With r2SCAN+rVV10, we obtain for the CuInTeS (010) surface [Cc] (outermost layer Cu, subsurface S, from the bulk band edges) an E<sub>vac</sub> − E<sub>CBM</sub> of 4.65 eV.